Computed values

Y9Al3SO2 (P-3m1) by HSE => computed VBM–CBM gap 0.00 eV
C20H18 (C2, monoclinic), at 4.5 GPa by HSE06+D3(BJ) => computed VBM–CBM gap 3.60 eV
Mg2Sc6O (Fm-3m), -2.4% biaxial strain in the (001) plane by GGA-PBEsol => computed VBM–CBM gap 0.00 eV
iron silicide FeSi (P21/c, monoclinic) by GGA-PBEsol => computed VBM–CBM gap 0.00 eV [lab value: FeSi (P213): band gap = 0.04 eV (approximate value, correlation-induced gap)]
zinc scandium aluminum oxide Zn2Sc3AlO8 (R-3m, rhombohedral) by HSE => computed VBM–CBM gap 5.03 eV
C4H4O2 (P21, monoclinic), +1% biaxial strain in the (001) plane by evGW@r2SCAN => computed VBM–CBM gap 8.01 eV
Z-phase NbCrN, +0.8% biaxial strain in the (100) plane by DFT-LDA => computed VBM–CBM gap 0.00 eV
calcium cadmium nitride Ca6Cd2N (Fm-3m, cubic), -1% biaxial strain in the (111) plane by HSE => computed VBM–CBM gap 0.00 eV
W2S2SeTe, sheet by GW (G0W0 from r2SCAN) => computed VBM–CBM gap 2.31 eV
gadolinium iodide GdI3, 2D form by EV93 => computed VBM–CBM gap 1.15 eV
Li2TlAsS4 (I-42m), +1% biaxial strain in the (100) plane by HSE => computed VBM–CBM gap 2.36 eV
cobalt hafnium germanide Co2Hf3Ge4 (C2/m, monoclinic) by HSE => computed VBM–CBM gap 0.00 eV
iron tin silicide Fe6SnSi (P4/mmm, tetragonal), no spin by DFT-LDA => computed VBM–CBM gap 0.00 eV
Mg-Au compound MgAu5 (P-62m, hexagonal) by OFR2 => computed VBM–CBM gap 0.00 eV
thallium titanium oxide Tl2Ti2O7 (C2/m, monoclinic) by DD-r2SCANH => computed VBM–CBM gap 3.72 eV
Hg3SSe2 (P3m1, trigonal) by CAM-B3LYP => computed VBM–CBM gap 2.24 eV
SnMn2SeS2 (C2/m, monoclinic), on the lattice of SnPt2SeS2 by r²SCAN => computed VBM–CBM gap 0.00 eV
barium copper gold antimonide Ba4CuAuSb2 (P4/mmm, tetragonal) by HSE12s => computed VBM–CBM gap 0.53 eV
C6H9N3S2 (P21, monoclinic), +3% biaxial strain in the (001) plane, other dimensions held by HSE06+D3(BJ) (remark: doubtful: the cell isn't fully relaxed) => computed VBM–CBM gap 2.92 eV
Ca2ZnNSb (P21/m, monoclinic) by HSE => computed VBM–CBM gap 0.87 eV
B1 YN, +0.8% biaxial strain in the (110) plane by GW (G0W0 from r2SCAN) => computed VBM–CBM gap 0.79 eV [lab value: unstrained YN (Fm-3m): band gap = 1.5 eV]
HTT La2NiO4 by rVV10 => computed VBM–CBM gap 0.00 eV [lab value: band gap = 4.0 eV (K2NiF4 type)]
hafnium niobium chromium nitride HfNbCrN3 (C2/m, monoclinic) by HSE12s (remark: not the ground state) => computed VBM–CBM gap 0.00 eV
C6H12N4O8Sn (P-1, triclinic) by TPSSh => computed VBM–CBM gap 3.79 eV